DFT results

a shorted capacitor of polar (Pca21) Hf0.5Zr0.5O2 (001) on Ti-ended TiN(111) and under RuAl(110) (8 cation planes thick, ordered alloy, rock-salt TiN and CsCl-type RuAl strained to fit the film, abrupt single-domain model, polarization counted from cubic fluorite, at the top electrode) was studied in spin-polarized r2SCAN+rVV10 on geometries relaxed without spin (remark: the same calculation in r2SCAN+rVV10 missed its lab check; includes any change in the interface's bonding), where its Φ$_n$(P away from electrode) − Φ$_n$(P toward electrode) equals -0.31 eV. Within rev-vdW-DF2, the elementary step AlH$_2$(acac)(ads) → AlH(acac)(ads) + H(ads) on Co(0001) (acac: acetylacetonate) is found to have a transition-state Al–H bond length for the bond being broken of 2.19 Å, a ν‡ (magnitude of the imaginary frequency, fixed slab) of 403 1/cm and a net Bader charge of the adsorbate at the transition state of -0.13 e. Within r2SCAN with a full core hole, an O atom (neighbours Ga at 2.03 Å (which has 5 O), Zn at 2.03 Å (4 O), Zn at 2.07 Å (4 O), Zn at 2.12 Å (4 O)) in Ga-Zn-O in the amorphous phase (Ga:Zn at. ratio 1:5) (no defects, quench #6, broadening = 1 eV, energy calibrated to expt. ZnO peak) (remark: not checked against measurements; a learned potential made the glass) is found to have a maximum cross section σ$_{max}$ of the sole O K-edge absorption peak of 1.28 Mb. Within r2SCAN on HSE06 geometries, B on Mg's site next to Na on Mg's site in MgO (Fm-3m) (charge +1, spin 1/2, about C1 symmetry, nucleus: O with 6 Mg at 2.10 to 2.17 Å, 2.68 Å from the atom with the most spin) (remark: in a test radical the isotropic part was over 25% off the all-electron value) is found to have an isotropic ¹⁷O hyperfine constant A$_{iso}$ of -23.6 MHz and an electron–nuclear dipolar coupling constant T for ¹⁷O (A∥ = A$_{iso}$ + 2T) of -24.3 MHz. A Ga atom (bonded to 5 O; to 4 O without the defect; 2.39 Å from the defect) at interstitial H (charge +1; as a hydroxyl; nearest metals Ga at 2.4 Å, Ga at 2.4 Å, Ga at 2.8 Å, Zn at 2.9 Å and Ga at 3.0 Å) in amorphous Ga-Zn oxide (Ga:Zn = 5:1) was studied in r²SCAN (remark: not checked against measurements; a learned potential made the glass; without the cell's charged background, about 0.2 eV higher per unit of positive charge; with the core hole its sign may differ), where its Ga 1s XPS binding energy shift (initial-state approximation) referenced to the mean of all Ga sites in the defect-free film equals 0.33 eV and its initial-state chemical shift of the Ga 1s XPS binding energy from the same atom's defect-free value equals 0.52 eV. Within r²SCAN, an O atom (bonded to 3 In and 1 Zn; 3.41 Å from the defect) at an O vacancy (charge 0; the missing O was bonded to 2 In, 1 Ga and 1 Zn; nearest metals Ga at 2.2 Å, Zn at 2.2 Å, In at 2.3 Å, In at 2.6 Å and In at 3.0 Å) in amorphous In-Ga-Zn oxide (In:Ga:Zn = 2:1:1) (remark: not checked against measurements; a learned potential made the glass; includes a lasting rearrangement of the glass; with the core hole its sign may differ) is found to have an O 1s XPS binding energy shift (initial-state approximation) referenced to the mean of all O sites in the defect-free film of 0.23 eV and an initial-state chemical shift of the O 1s XPS binding energy from the same atom's defect-free value of 0.31 eV. Within r2SCAN ΔSCF, an In atom (neighbours O at 2.06, 2.06, 2.10, 2.13 and 2.33 Å; nearest metal Ga at 3.00 Å) in a-InGaZnO (In:Ga:Zn = 3:1:1) (quenched, defect-free, sample ID 5) (remark: not checked against measurements; a learned potential made the glass) is found to have a XPS chemical shift ΔE$_b$ of the In 3d level relative to its mean in the defect-free film of -0.06 eV. Within LDA, t-phase HfO$_2$ (P42/nmc) anion-doped with Se on 3.12% of the anion sublattice (Hf$_{32}$O$_{62}$Se$_2$ supercell, zero stress) (remark: the same calculation in r2SCAN+rVV10 missed its lab check; the tetragonal cell is distorted, and is tetragonal only on average) is found to have a mean static k value at fixed strain of 31.9, a lowest eigenvalue of the clamped static dielectric tensor of 20.3, an intermediate principal low-frequency dielectric constant at constant strain, ionic plus electronic of 36.5 and a highest principal static relative permittivity at constant strain of 38.9. amorphous Ta$_2$O$_5$ with one added Ag atom (+1 charge state, average over supercells) was studied in PBEsol on r2SCAN geometries (remark: not checked against measurements; a learned potential made the glass; a lower path may be missing), where its energy barrier to migrate 10 Å from the most stable site equals 1.09 eV. the reaction Rh(acac)(cod)* → Rh(acac)* + cod* on Rh(211) precovered with 7.3 CO per nm² (1.78 nm² cell, acac: acetylacetonate, cod: 1,5-cyclooctadiene) was studied in rev-vdW-DF2 (remark: this method missed its lab check on clean surfaces' barriers; the clean surface was searched harder than the layer; DFT didn't follow the whole path; it binds differently on the clean surface), where its ΔE$_a$,app (covered − clean), with gas-phase reference states equals 3.70 eV. a near-interfacial V_O defect (neighbor substitution: 2 Hf → 2 Al) in the all-amorphous HfO$_2$/InGaZnO$_4$ heterostructure (distance from interface 1 into the amorphous HfO$_2$: 0.0 Å) was studied in HISS (remark: one site in one model; a metastable level in HSE06; the defect moves or rebonds away from this site; includes a wider rearrangement of the stack; an unsure charge correction; the same calculation in HSE06 missed its lab check), where its E$_t$ − E$_v$ (+1/0), a-InGaZnO$_4$ equals 1.13 eV. Within HSE, interstitial Hf ($\mathrm{Hf_{i}}$) diffusion in alpha-quartz GeO$_2$ (P3$_1$21) (path: the lowest for long-range travel along one line, charge +4) (remark: not checked against measurements) is found to have an activation energy for migration of 0.96 eV. a Si dangling bond (backed by three O) with added H near the interface of SiO2 on Si(001) under 1.5% biaxial tension (3.6 Å into the amorphous SiO2 from interface 2) was studied in r²SCAN (remark: one site in one model; a lower structure may be missing; the same calculation in HSE06 missed its lab check), where its binding energy with respect to atomic H (positive = exothermic binding), q = 0 → 0 equals 4.22 eV, its H binding energy with respect to the isolated atom, Fermi energy at the valence-band edge of Si (positive if binding is favourable) equals 4.22 eV, its BE relative to gas-phase atomic H (E$_F$ = (E$_C$ + E$_V$)/2 of Si, positive = favorable binding) equals 4.22 eV and its H binding energy with respect to the isolated atom, Fermi energy at the conduction-band edge of Si (positive if binding is favourable) equals 4.22 eV. Within r2SCAN ΔSCF on r2SCAN+rVV10 geometries, an F atom (bonded to Hf of the surface; F-surface Hf 1.99 Å) of reacted NF3 (split into NO (with O from the slab, on O) and 3 × F (on Hf)) on hydroxylated monoclinic HfO2(001), with 7.6 bridging OH per nm² (coverage 0.95 per nm²) (remark: its lab check passed, but had no case like this; other products may be lower) is found to have a BE(F 1s) relative to E$_{vac}$ of the surface prior to adsorption (single-line experimental calibration) of 689.10 eV. Within r2SCAN with HSE06 band edges, Co incorporated on the Ga sublattice in AlGa$_3$P$_4$ (P$\bar{4}$3m) (ordered alloy, under the most favorable growth conditions for the defect, Δμ_Co = -0.53 eV and Δμ_Ga = -0.54 eV relative to the elemental phases) (remark: the defect may not keep this charge in a larger cell; an unsure finite-size correction; not checked against measurements) is found to have a formation energy E$_f$ of the defect with charge -3 for a Fermi level at the top of the valence band of 7.61 eV. Within HSE06 on r2SCAN geometries, an In atom (bonded to 5 O; to 6 O without the defect; 3.60 Å from the defect) at interstitial H (charge +1; as a hydroxyl; nearest metals Ga at 2.4 Å, Zn at 2.5 Å, Ga at 3.2 Å, Ga at 3.3 Å and In at 3.4 Å) in a-InGaZnO$_4$ model prepared by cooling at 270 K/ps (remark: such values missed their lab check, which had only other elements; a learned potential made the glass; the sign means little, as η is near 1) is found to have a ¹¹⁵In NQCC (C_Q) of -183 MHz.